Q: What does r2SCAN+rVV10 give for the Ba3SnO(110) [Pm-3m]/PdS(110) [P4_2/m] interface (remark: this method failed a lab check: work of separation)?
A: The work of separation W_sep is 1.90 J m⁻².

Q: What does r2SCAN+rVV10 give for the TiAl3(112) [I4/mmm]/Bi2GeTe4(0001) [R-3m] interface (remark: this method failed a lab check: work of separation)?
A: The work of separation W_sep is 0.85 J m⁻².

Task: estimate the r2SCAN+rVV10 with HSE06 band edges result for a film of ScAs(100) [Fm-3m] on MoSe2(0001) [P6_3/mmc] (remark: this method failed a lab check: a barrier's change between two metals on one substrate).
Answer: n-type Schottky barrier 0.38 eV and p-type Schottky barrier 1.02 eV

Task: estimate the r2SCAN with HSE06 band edges result for Si(110) covered by Mo3Si, with interfacial Ca (remark: this method failed its lab check).
Answer: n-type Schottky barrier 0.39 eV and p-type Schottky barrier 0.73 eV

Q: What does r2SCAN with HSE06 band edges give for AlIr on amorphous SiO2 (remark: a learned potential made the glass; doubtful)?
A: The p-type Schottky barrier is 5.089 eV.

Task: estimate the DFT (r2SCAN) result for a-HfO2 with a Pd3Ir overlayer (remark: a learned potential made the glass; this method failed a lab check: effective work function on HfO₂).
Answer: WF_eff 4.809 eV

Q: What does DFT (r2SCAN) give for AlW on amorphous SiO2 (remark: a learned potential made the glass)?
A: The WF_eff is 3.979 eV, the work function Φ of the detached electrode is 4.269 eV and the W_sep (unrelaxed) is 0.782 J m⁻².

Task: estimate the r2SCAN+rVV10 result for Fd-3m HfMo2(110) on Pnma GdGaO3(100) (remark: this method failed a lab check: work of separation).
Answer: work of separation W_sep 3.08 J m⁻²

Q: What does r2SCAN+rVV10 give for Cu(111) on top of ZrO2(101) (tetragonal zirconia structure) (remark: this method failed a lab check: a work of adhesion's change between two substrates)?
A: The work of separation W_sep is 0.93 J m⁻², the adhesion work (no more than twice the surface energy of the metal) is 0.93 J m⁻² and the Young–Dupré contact angle is 120 °.
Experimentally, Cu on ZrO2 has a work of adhesion of 0.65 J/m² (liquid metal).

Task: estimate the r2SCAN+rVV10 result for the SrNb2O6(010) [P2_1/c]/SiC(110) [F-43m] interface.
Answer: work of separation W_sep 1.88 J m⁻², closest atomic contact across the interface 1.61 Å and interface dipole (ID) -1.23 eV

Task: estimate the r2SCAN+rVV10 result for Fe(110) on TiO2-ended BaTiO3(001) (cubic perovskite structure) (remark: this method failed a lab check: a work of adhesion's change between two substrates).
Answer: work of separation W_sep 2.14 J m⁻², adhesion work (no more than twice the surface energy of the metal) 2.14 J m⁻² and Young–Dupré contact angle 104 °

Task: estimate the DFT (r2SCAN) result for As in place of Ge at the interface of NiGe(010) on Ge(001) (1.55×10¹⁴ per cm²) (remark: the Fermi level reaches a band edge; an idealized interface; this method failed its lab check).
Answer: change in n-type Schottky barrier height (doped − undoped) -0.04 eV